formula  space group  theory  mean atomic volume [A^3/atom]
cubic sodium silver oxide Na<sub>3</sub>AgO  Pm-3m  DFT-r2SCAN  19.4